With r2SCAN+SOC, we obtain for Cu<sub>5</sub>Pd (100) (space group Cmmm, no. 65) (7.3 Å film) (remark: doubtful) a D(E) averaged from about 0.2 eV below to about 0.2 eV above E<sub>F</sub> of 0.345 states/eV per atom.

With DFT-PBEsol, we obtain for the (10-10) surface of SrAu2AgZn2 (space group P-3m1) (3.9 Å film) (remark: doubtful) a D(E) averaged from about 0.2 eV below to about 0.2 eV above E<sub>F</sub> of 0.270 states/eV per atom.